Calculated properties

Within HSE06-D3(BJ)//r2SCAN+rVV10, the reaction O-H* + Zr(NMe2)4 → O-Zr(NMe2)3* + HNMe2 (first ligand exchange) on OH/H-terminated Si(100)-(2×1) (one of each per dimer, all OH on the same side of the dimer row) (1.18 nm² surface cell) (remark: not checked against measurements) is found to have a reactant Ead (negative for exothermic adsorption) of -1.35 eV. An ordered monolayer of the thiol C10H5F17S (R-SH → RS* + H*, R = 1H,1H,2H,2H-perfluorodecyl, H* on a surface anion) on α-Al₂O₃ (surface orientation (11̄02), no adsorbates) was studied in r2SCAN+rVV10 on rev-vdW-DF2 geometries (remark: this kind of calculation missed its lab check), where its energetically most favorable coverage on a per-molecule basis (out of 2.05, 2.74 and 3.08) equals 2.05 molecules/nm². An O atom (bonded to 3 Al at 1.80 to 1.82 Å; 5.2 Å from the defect's centre; 3.8 Å into the amorphous Al2O3 from the electrode's outer plane) at an O vacancy (2.0 Å into the amorphous Al2O3 from the electrode's outer plane) in a stack of TaN(001)/a-Al₂O₃/TaN(001) stack with 4.8 extra O atoms per nm² was studied in DFT-r2SCAN (remark: one small model of the interface; the stack has a lower, rebuilt form; includes a wider rearrangement of the stack), where its Bader atomic charge QB(O) in the electronic ground state equals -1.73 e and its electron gain on the core-hole atom in bands within about 1 eV of the Fermi level equals 0.00. the neutral complex [Zr(C₆H₆NO₆)(OH)(H₂O)₃] in water (dodecahedral, singlet, ligand bound by 1 amine N and 3 carboxyl O; ligand, in any protonation state: nitrilotriacetate) was studied in B3LYP-D4/C-PCM with no outer waters, where its distance from the most positive H to its bonded O atom equals 0.972 Å, its vibrational ZPE equals 577.8 kJ/mol and its zirconium coordination number (CN) equals 8. Within DFT-r2SCAN, Al on Si's site next to Ge on Si's site in α-quartz SiO2 (space group P3221) (net spin 1 μB at charge 0 and 0 μB at charge -1) is found to have a generalized coordinate change ΔQ, charge states 0/-1 of 1.32 amu^½ Å and a maximum atomic displacement between charge states 0 and -1 of 0.07 Å. An O atom (of a hydroxyl; neighbours Zn at 1.96 Å (which has 3 O), Zn at 2.13 Å (4 O), Zn at 2.25 Å (4 O); H at 0.984 Å; 0.98 Å from the defect) at an O vacancy holding two H (charge +2; as one H on metal and a hydroxyl; the missing O was bonded to 1 Ga and 2 Zn; nearest metals Ga at 1.7 Å, Zn at 2.1 Å, Zn at 2.1 Å, Zn at 2.9 Å and Zn at 3.8 Å) in amorphous Ga-Zn-O with Ga:Zn = 1:1 was studied in DFT-r2SCAN (remark: not checked against measurements; a learned potential made the glass; without the cell's charged background, about 0.2 eV higher per unit of positive charge; with the core hole its sign may differ), where its initial-state ΔBE(O 1s) vs. the O mean in the defect-free film equals 1.31 eV and its initial-state O 1s core-level binding energy shift relative to the same atom in the defect-free structure equals 2.11 eV. A Ga atom (bonded to 5 O at 1.83 to 2.26 Å) in amorphous In-Ga oxide (In:Ga = 1:5) (defect-free, quenched sample 6) was studied in LAK on r2SCAN geometries (remark: such values missed their lab check; a learned potential made the glass), where its ⁷¹Ga QCC (C_Q) equals 23.7 MHz. the reaction 1/7 Mo5Si3(s) + SiH4(g) → 5/7 MoSi2(s) + 2 H2(g) was studied in r2SCAN+rVV10//rev-vdW-DF2 (remark: not checked against measurements), where its ΔE_elec of reaction equals -0.77 eV, its Gibbs reaction energy at 200 °C, all gases at 1 bar each equals -1.25 eV, its Gibbs reaction energy at 300 °C, all gases at 1 bar each equals -1.34 eV and its Gibbs reaction energy at 400 °C, all gases at 1 bar each equals -1.44 eV. the Ge interstitial near the interface between HfO₂/SiO₂ and Si₀.₇₅Ge₀.₂₅(001) strained to Si (0.3 Å into the Si0.75Ge0.25 from interface 4, the lower (001) face of Si0.75Ge0.25 against SiO2, bonded to 3 Ge + 2 Si at charge +2, bonded to 1 Ge + 1 H + 1 Si at charge -1) was studied in DFT-HSE06 (remark: one site in one model; one charge is only metastable; the defect moves or rebonds away from this site; this method missed its lab check), where its defect transition level (+1/0) above EV of Si₀.₇₅Ge₀.₂₅ equals -0.42 eV, its CTL (+1/0) depth below the Si₀.₇₅Ge₀.₂₅ CBM equals 1.34 eV, its E(+1/0) − EV, with EV of amorphous HfO₂ equals 3.08 eV, its thermodynamic transition level (+1/0), energy below the conduction band minimum of amorphous HfO₂ equals 2.47 eV, its E(+1/0) − EV, with EV of amorphous SiO₂ equals 3.65 eV and its thermodynamic transition level (+1/0), energy below the conduction band minimum of amorphous SiO₂ equals 3.82 eV. Within RPBE//rev-vdW-DF2, the reaction Zr(CH3O)(MeCp)(CH3)* → Zr(CH3O)(CH3)* + (MeCp)* on Al-terminated D023-ZrAl3(110) (remark: the barrier may be too low, as DFT didn't follow the whole path; a much lower path may exist) is found to have a forward activation barrier from the adsorbed reactant of 1.36 eV. Ag on Si's site in 4H-SiC (space group P63mc) (4H polytype, charge 0, spin 3/2, on the hexagonal site of Si, about C3v symmetry, nucleus: Ag with 4 C at 2.14 to 2.15 Å, part of the defect and with the most spin) was studied in DFT-HSE06 (remark: transition-metal guests' couplings missed their lab check; the orbital term is left out, and may be large), where its ¹⁰⁷Ag dipolar hyperfine coupling T (A∥ = a_iso + 2T) equals -0.01 MHz. Within PBEsol on rescaled r2SCAN geometries, a free-standing [001] NW (diameter 1.54 nm) of HfSi₂ (space group No. 63) (42 atoms/cell, cell formula Hf₁₄Si₂₈) (remark: this method missed its lab check on elements' work functions; partly reconstructed from the ideal cut) is found to have an electron work function of 4.18 eV. Within DFT (LDA), a 5-layer stack of InSe in AbbA BccB AbbA CaaC AbbA stacking (sites labeled bottom to top, uppercase for anions and lowercase for cations) (remark: not checked against measurements) is found to have a calculated band gap Eg of 0.59 eV. Within r2SCAN+rVV10, Ga-doped, O-deficient tetragonal Hf₀.₇₅Zr₀.₂₅O₂ (P42/nmc) with Ga on 12.5% of cation sites and compensating vacancies on 3.12% of O sites (σ = 0, single SQS configuration, Hf₂₁Zr₇Ga₄O₆₂) (remark: not checked against measurements; the tetragonal cell is distorted, and is tetragonal only on average) is found to have a tr(ε∞)/3 of 4.72. Within RPBE//r2SCAN+rVV10, the reaction Cd* + 2 F* + 2 pyridine(g) → Cd vacancy + CdF2(py)2(g) (py = pyridine) at a top Cd atom (originally bonded to 7 F) on (111) facet of CdF₂ (surface unit cell of 1.50 nm²) (remark: not checked against measurements) is found to have an overall reaction energy, normalized per atom removed of 1.31 eV. An In atom (bonded to 6 O; 3.24 Å from the defect) at interstitial H (charge -1; as H on metal; nearest metals Ga at 1.5 Å, Ga at 2.6 Å, Ga at 2.6 Å, In at 2.9 Å and Zn at 3.2 Å) in amorphous In-Ga-Zn oxide (In:Ga:Zn = 1:4:1) was studied in HSE06 on r2SCAN geometries (remark: such values missed their lab check, which had only other elements; a learned potential made the glass; usually not the lowest form at this charge; includes a lasting rearrangement of the glass), where its ¹¹⁵In quadrupolar coupling constant C_Q equals 188 MHz. Within B3LYP-D4/C-PCM, the second intermediate in the aqueous cleavage of the Si-O bond of Si(CH2CH2CF3)(OH)2-OSiH3 (a cluster model of a low-k film or a silane's monolayer) by HF with H3O⁺ (3 further explicit waters, etchant at 1 mol/L, its parts already together, associative path; at this point: adduct) is found to have a d(Si–O) for the bond to the leaving group of 1.925 Å, a Si–F distance to the incoming group of 1.689 Å and an angle between the newly formed bond and the leaving-group bond of 171 deg. a vacancy on the Si site near the SiO₂-on-4H-SiC(112̄0) interface (on the 4H-SiC side, 5.3 Å from interface 1, site with 4 C nearest neighbors) was studied in DFT-r2SCAN (remark: one site in one model; the same calculation in HSE06 missed its lab check), where its U_eff (q = -2) equals 0.39 eV and its U_eff (q = -3) equals 0.52 eV. A Zn-for-Sn substitution (Zn(Sn)) in rutile O₂Sn (charge +1, spin 3/2, about Cs symmetry, nucleus: Sn with 6 O at 2.03 to 2.07 Å, 4.71 Å from the atom with the most spin, mean of 2 alike) was studied in DFT-HSE06 (remark: a lower, rearranged state exists; the isotropic part lacks core polarization), where its isotropic ¹¹⁹Sn hyperfine coupling constant A_iso equals 7.31 MHz and its axial component b of the tin-119 hyperfine tensor (A∥ = A_iso + 2b) equals 0.11 MHz. Within DFT-r2SCAN, a Pd-for-N substitution (Pd(N)) in NV (space group No. 187) (element-rich limits at μi = μi(pure element) or where a vacancy formation energy reaches zero, other compounds neglected) (remark: not checked against measurements) is found to have a heat of solution of bulk palladium at the V-rich limit of 7.20 eV and a heat of solution of bulk palladium at the N-rich limit of 9.91 eV. Within DFT-r2SCAN, interstitial Cd diffusion in CNb (space group No. 225) is found to have a net atomic charge of Cd from Bader analysis, lowest-energy state of -0.29 e, a magnetic moment of Cd in the lowest-energy state of 0 Bohr magnetons, a defect relaxation volume in the ground state of 23.2 Å^3, a shortest Cd-C distance in the lowest-energy state of 2.20 Å and a shortest Cd-Nb distance in the lowest-energy state of 2.50 Å. Within RPBE, diffusion of the pair of substitutional Al and a vacancy on Ta sites along the Σ7 (21-30) twin boundary in WC-type TaN (remark: not checked against measurements; not relaxed in its magnetic state) is found to have an excess migration barrier over bulk for the easiest direction of 0.23 eV and a migration barrier in the easiest direction minus the bulk's, plus the segregation energy of -0.85 eV. Within harmonic transition-state theory on optB88-vdW//rev-vdW-DF2, the reaction Ru(chd)(CO)3* → Ru(CO)3* + chd* on Ru(10-15) precovered with 5.9 CO per nm² (1.69 nm² cell, chd: 1,3-cyclohexadiene) (remark: the same calculation in rev-vdW-DF2 missed its lab check on clean surfaces' barriers; the barrier may be far too high, as the path may not begin at the reactant's lowest pose; may be too fast, as any rise to the separated fragments isn't counted; DFT didn't follow the whole path) is found to have a log10 kf(200 °C) in s⁻¹ of 0.3, a log10 kf(300 °C) in s⁻¹ of 2.8 and a log10 kf(400 °C) in s⁻¹ of 4.5. A Br-for-O substitution (Br(O)) in B-O₅Ta₂ (site 4e (2 × Ta, mean bond length 1.91 Å)) was studied in r2SCAN with HSE06 band edges (remark: such peaks were too low in GaN; this method missed its lab check on levels), where its emission maximum assuming radiative electron capture by a center of charge +2 equals 3.07 eV. Within HSE06 on r2SCAN+rVV10 geometries, a vacuum-separated Hf₀.₅Zr₀.₅O₂ (011) slab containing 4 cation planes and constructed from the non-centrosymmetric orthorhombic structure (space group Pca2_1) (c-axis polarization, alternating hafnium and zirconium planes, uptake of 3 H₂O per face, negative face gaining 1 H⁺ from the positive face, both per 37 Å² cell) (remark: not checked against measurements; some molecules are loosely bound and turn easily; sensitive to the arrangement of H; the k-mesh can miss a band edge) is found to have an Eea relative to the bulk conduction-band edge (negatively polarised face) of 1.63 eV. Within DFT-HSE06, near-interface N_O in an a-Al₂O₃/a-InGaZnO₄ stack (6.6 Å into the amorphous InGaZnO4 from interface 2, at a site bonded to 2 Ga + 1 In + 1 Zn, Fermi level at the VBM of amorphous InGaZnO4, against N2 molecules and O2 molecules) (remark: one site in one model; not checked against measurements) is found to have a formation energy, charge state 0 of 4.83 eV. The reaction La-O + H2 → La-H + H-O of one molecule with one La-O bond in La₂Si₂O₇ glass (one representative site: d(La–O) = 2.64 Å, attacked La neighbors 8 O, leaving O neighbors 1 Si + 3 La, ∠La–O–X = 94°, 98°, 113° from this bond) was studied in transition-state theory on r2SCAN+rVV10 (remark: not checked against measurements; a learned potential made the glass; other bonds change too; the attacked bond doesn't fully break; no tunnelling or back reaction), where its common logarithm of the preexponential factor A in s⁻¹ (T = 25 °C, zero-point contribution included) equals 12.1, its common logarithm of the preexponential factor A in s⁻¹ (T = 400 °C, zero-point contribution included) equals 12.3 and its common logarithm of the preexponential factor A in s⁻¹ (T = 900 °C, zero-point contribution included) equals 12.2. Within DFT-r2SCAN, C on N's site next to interstitial H in β-Si3N4 (space group P63/m) (on the N site with 3 Si neighbours at a mean 1.74 Å, net spin 1 μB at charge -1 and 0 μB at charge -2, in a metastable form at charge -1) (remark: one charge is never the lowest (negative U); the pair isn't bound at some charges; such energies were too low in their lab check) is found to have a vertical photoionization energy for electron emission from charge state -2 of 3.77 eV and an Eem^vert (h⁺ capture, initial q = -2) of 1.22 eV. H migration by the interstitial mechanism in NiSi2 (space group Fm-3m) was studied in r2SCAN+rVV10 on rescaled r2SCAN geometries (remark: not checked against measurements; reaching this path from the most stable site may cost more), where its migration energy for three-dimensional diffusion excluding zero-point energy equals 0.26 eV and its activation energy for three-dimensional migration including r2SCAN zero-point energy equals 0.26 eV. A defect pair of a Li-for-Ga substitution and a Sc-for-Ga substitution (Li(Ga)–Sc(Ga)) in wurtzite GaN (μ_tot(q = 0) = 2 μB, μ_tot(q = -1) = 1 μB) was studied in HISS (remark: the spin is unsure; this method missed its lab check), where its (−/0) thermodynamic transition level above the valence band edge equals 1.00 eV and its (−/0) thermodynamic transition level below the conduction band edge equals 3.05 eV. C on N's site next to P on Si's site in Si2N2O (space group Cmc21) (in its lowest form at each charge) was studied in DFT-HSE06 (remark: not checked against measurements), where its relaxation volume in charge state 0 equals -1.0 Å^3, its rate of change of formation energy with (001) in-plane biaxial tensile strain at charge 0 equals 36 meV/% and its dE_f/dε (uniaxial stress ∥ [100], tensile ε > 0, q = 0) equals 27 meV/%. gaseous C2F5 (name: pentafluoroethyl radical) was studied in G0W0@ωB97X-D3(BJ)//ωB97X-D3(BJ) (remark: not checked against measurements), where its ionization energy of occupied level 20, counted from the highest, degenerate levels grouped equals 40.9 eV.